Crystal, Symmetry, Theory, Theoretical density [g/cm^3], E_hull (compound itself excluded from the hull) [meV atom⁻¹], Energy of cohesion [eV per atom], DOS at the Fermi level [per eV per atom]
MoNiPt, Imm2, r2SCAN, 14.17, -2, 5.56, 0.64